* LiSnS$_2$(10$\bar{1}$0) [R$\bar{3}$m], 4.3 Å film: HSE06 (remark: doubtful: a label or description may not fit the structure that was computed) ionisation energy 6.09 eV
* LaPtPdIn(10$\bar{1}$0) [P6$_3$mc], 12.0 Å film: optB86b-vdW electronic DOS in a window of about ±0.2 eV centered on the Fermi energy 0.598 states/eV per atom
* Mn3N [P-6m2], (11-20) surface, 3.8 Å film: PBEsol (remark: doubtful) calculated bandgap energy 0.00 eV
* Ti$_5$WRu$_6$(001) [Immm], 12.9 Å film: HSE06 calculated bandgap energy 0.00 eV
* MoPt2-type WPt$_2$(010), 7.9 Å film: r²SCAN+SOC vacuum work function 5.15 eV
* IrCo(001) [Pnma], 10.3 Å film: r²SCAN+rVV10 electronic DOS in a window of about ±0.2 eV centered on the Fermi energy 0.990 states/eV per atom, DOS spin polarization near E$_F$ -10.78 %, maximum site-projected spin moment 2.193 Bohr magnetons
* Hf$_4$Mn$_2$Fe$_5$Co [C2/m]: MACE-MPA-0 (machine-learned potential) S-wave velocity of the polycrystalline material 2.414 km/s, Debye temperature from elastic constants 332.4 K
* NaRhS$_2$(11$\bar{2}$0) [P$\bar{3}$m1], 7.2 Å film: HSE12s electron affinity 3.96 eV
* MgCdZn$_4$O$_6$ [Cmmm]: TPSS (remark: doubtful: it includes the strain energy of another functional's geometry) formation energy per atom -1.50 eV/atom
* Ta3CSe3 [R-3], sheet, 2 layers: r²SCAN+D3(BJ) vacuum work function 4.72 eV
* Hf2TiCu3Ga3 [Amm2]: PET-OMat-S (machine-learned potential) incompressibility 123 GPa
* Cs$_4$RhO$_4$(100) [I4/m], 17.2 Å film: HSE06 (remark: not the ground state) mean nearest-neighbour (NN) spacing 2.307 Å, height difference between the highest and lowest nuclei in the film 16.88 Å, min. internuclear distance 1.875 Å
* In$_2$GaP$_3$ [C2/m]: LDA calculated bandgap energy 0.00 eV
* Cs$_4$Pb$_2$Cl$_4$IBr$_3$ [Amm2]: PBEsol average volume per atom 40.6 Å3/atom
* MnFePt4Ga2 [P4/mmm], Os substituting for Fe, 1 in 4: N12 (remark: doubtful: it includes the strain energy of another functional's geometry) substitution energy 1.67 eV
* YCu$_3$P$_2$(001) [C2/m], 12.7 Å film: PBEsol E$_{surf}$ 1.09 J m⁻²
* Co$_2$PtNi$_2$(110) [I4/mmm], 3.6 Å film: EAM (force field) E$_{surf}$ 2.29 J m⁻²
* Pd$_{15}$AuIn$_4$ [P4/mmm], Au$_{\mathrm{In}}$ (q = 0) defect (site 2 of 2), 40-atom cell: SG4 electronic DOS in a window of about ±0.4 eV centered on the Fermi energy 0.913 states/eV per atom
* BaMgS$_2$(001) [Pnma], 20.7 Å film: r²SCAN+rVV10 E$_{surf}$ 0.75 J m⁻²
* Ta$_2$AlC MAX phase, B$_{\mathrm{i}}$ (q = 0) defect, 32-atom cell: LDA electronic DOS in a window of about ±0.4 eV centered on the Fermi energy 0.361 states/eV per atom
* HfTiN$_2$(11$\bar{2}$0) [R$\bar{3}$m], 6.2 Å film: optB88-vdW vacuum work function 3.51 eV
* Cs$_2$NaNbOF$_5$ [I4mm], V$_{\mathrm{Cs}}$ (q = 0) defect, 30-atom cell, from the pure elements: r²SCAN formation enthalpy 1.38 eV
* Ga$_6$As$_5$Sb [Pm], Cu$_{\mathrm{i}}$ (q = 0) defect, 48-atom cell, from the pure elements: MACE-MPA-0 (machine-learned potential) formation enthalpy 1.22 eV
* PtAs(10$\bar{1}$0) [P6$_3$/mmc], 6.7 Å film: r²SCAN+D3(BJ) electronic DOS in a window of about ±0.2 eV centered on the Fermi energy 0.600 states/eV per atom
* Rb$_2$LiCdF$_6$ [Fm$\bar{3}$m], F$_{\mathrm{i}}$ (q = 0) defect, 40-atom cell: mBEEF (remark: doubtful: the average over energy may be far from the value at the Fermi level itself, and can even change the other way) electronic DOS in a window of about ±0.4 eV centered on the Fermi energy 0.465 states/eV per atom
* Ni$_2$GeS$_4$ [Fd$\bar{3}$m]: HSE06 electronic DOS in a window of about ±0.4 eV centered on the Fermi energy 0.566 states/eV per atom
* La3Co2Ni4 [C2/m]: PBEsol Debye temperature from elastic constants 257.8 K
* Sc5Sb4Se [Immm]: PBEsol formation energy per atom -1.13 eV/atom
* Rb$_2$K$_2$OBr$_2$ [I4/mmm]: HISS conduction-band effective mass 0.42 m0
* TaVO$_5$ [Pnma]: HSE06 calculated widest DOS gap near the Fermi level E$_F$ 3.644 eV, calculated occupied-unoccupied gap 3.644 eV
* Si2CGe [C2/m]: LDA calculated bandgap energy 0.00 eV
* YbPdPb(10$\bar{1}$0) [P$\bar{6}$2m], 13.5 Å film: r²SCAN (remark: doubtful) electronic DOS in a window of about ±0.2 eV centered on the Fermi energy 3.367 states/eV per atom